Q: What does r2SCAN+rVV10 give for As2MnSe4 (space group C2/m)?
A: The net spin moment is 0.00 Bohr magnetons per atom.

Task: estimate the r2SCAN+rVV10 result for GaSn4Te5 (space group Immm).
Answer: enthalpy of formation -0.26 eV atom⁻¹

Q: What does r2SCAN shifted to the HSE06 gap give for Cs2TiGe3O9 (space group P63/m)?
A: The refractive index perpendicular to the c axis at 589 nm is 1.81 and the index of refraction along c at a wavelength of 589 nm is 1.89.

Q: What does r2SCAN meta-GGA give for Sc4SnC2Te (space group P-6m2) (remark: metallic, and in good metals electrons carry most of the heat)?
A: The B/G is 1.59, the longitudinal sound velocity is 6.07 km s⁻¹, the sound velocity vT (shear mode) is 3.55 km s⁻¹, the average acoustic velocity is 3.94 km s⁻¹, the Debye characteristic temperature is 445 K and the minimum lattice thermal conductivity is 1.1 W/mK.